Calculated properties

DD-PBE0 on HSE06 geometries predicts that Ga on Sn's site next to Sb on Sn's site in rutile SnO2 (space group P42/mnm) (charge +1, spin 1/2, about Cs symmetry, nucleus: Sn with 6 O at 2.00 to 2.18 Å, 2.18 Å from the atom with the most spin) (remark: the isotropic part lacks core polarization) has a Fermi contact term of the ¹¹⁹Sn hyperfine interaction of 112 MHz and an A_dip(¹¹⁹Sn) (A∥ = A_iso + 2A_dip) of 4.82 MHz.

PBEsol on HSE06 geometries predicts that a complex of tin on the hafnium site and aluminum on the hafnium site (SnHf–AlHf) in monoclinic hafnium oxide (charge 0, spin 1/2, about C1 symmetry, nucleus: Sn with 7 O at 2.03 to 2.37 Å, part of the defect, 2.28 Å from the atom with the most spin) (remark: a lower, rearranged state exists; the isotropic part lacks core polarization) has a Fermi contact term of the ¹¹⁹Sn hyperfine interaction of 129 MHz and an A_dip(¹¹⁹Sn) (A∥ = A_iso + 2A_dip) of 3.56 MHz.

PBEsol on HSE06 geometries predicts that Mg on Ga's site next to Sn on Ga's site in beta-Ga2O3 (space group C2/m) (charge +1, spin 1/2, on the Ga site with 6 O at a mean 2.00 Å and the Ga site with 6 O at a mean 2.00 Å, about C1 symmetry, nucleus: Sn with 6 O at 1.99 to 2.11 Å, part of the defect, 4.82 Å from the atom with the most spin) (remark: the isotropic part lacks core polarization) has a Fermi contact term of the ¹¹⁹Sn hyperfine interaction of 7.64 MHz and an A_dip(¹¹⁹Sn) (A∥ = A_iso + 2A_dip) of -0.14 MHz.

PBEsol on HSE06 geometries predicts that a complex of a substitutional tin dopant and a substitutional nitrogen dopant (SnC–NC) in carbon (space group Fd-3m) (charge 0, spin 1/2, about Cs symmetry, nucleus: Sn with 1 N at 1.85 Å and 3 C at 1.88 to 1.92 Å, part of the defect, 2.61 Å from the atom with the most spin) (remark: the isotropic part lacks core polarization) has a Fermi contact term of the ¹¹⁹Sn hyperfine interaction of 59.6 MHz and an A_dip(¹¹⁹Sn) (A∥ = A_iso + 2A_dip) of 5.26 MHz.